compound, symmetry, system, functional, "d_min(W–O), q = +2 [Å]", displacement of W from the lattice site in charge state +2 [Å], "d_min(W–O), q = +1 [Å]", displacement of W from the lattice site in charge state +1 [Å], "d_min(W–O), q = 0 [Å]", displacement of W from the lattice site in charge state 0 [Å]
ferroelectric LiNbO3, R3c, W on Li's site, hybrid DFT (HSE06), 1.96, 0.34, 1.97, 0.39, 2.07, 0.40